Nb3NiSi4 (Pm, No. 6) by PBEsol -> mean distance from the Nb site to its first shell of neighbours 2.730 Å